DFT results

Crystal	Symmetry	System	Functional	Work function Φ [eV]
TaVP2	#44	(010) surface, film thickness 9.9 Å	r2SCAN	4.85